DFT results

Calculations on Cu4Mg2HfTiO8 (C2) (wavelength: 589) with HSE06 yield a refractive index n at 589 nm from the HSE06 band structure of 2.25 and a birefringence at 589 nm from the HSE06 band structure of 0.170.